| Compound | Symmetry | System | Theory | Remark | Electron band mass [m₀] |
|---|---|---|---|---|---|
| Sr2BiTaO6 | I4/m | - | LDA | - | 0.60 |
| GaSBr | - | 2D sheet, lattice parameters set to CrSBr values | PW91 | - | 0.64 |
| Ruddlesden-Popper Sr2ZrO4 | I4/mmm | -2.4% uniaxial strain along [001] | LDA | doubtful | 0.50 |
| TiSnPb2O6 | Fm-3m | (001)-plane biaxial strain: -2.25% | PBEsol | - | 0.26 |
| ScLiAg2Cl6 | Fm-3m | under an applied pressure of 1.5 GPa | PBE | - | 0.36 |
| ordered ZnS0.5Te0.5 | R3m | (0001)-plane biaxial strain: +1.6% | GLLB-SC | - | 0.16 |
| Al3PAs2 | Cc | - | PBE | doubtful | 0.32 |
| MoWS3Te | P21/m | - | LDA | doubtful | 0.57 |
| rhombohedral aluminum carbide | - | (0001)-plane biaxial strain: +3% | LDA | doubtful | 0.32 |
| RbCsO | F-43m | (001)-plane biaxial strain: -1.5% | r2SCAN | - | 0.36 |
| Hg4Te2SeS | Cm | lattice parameters set to In4Te2SeS values | PBEsol | doubtful: the gap is so narrow that the bands may be inverted | 0.79 |
| MgCuNaTe2 | P-4m2 | - | SCAN | - | 0.15 |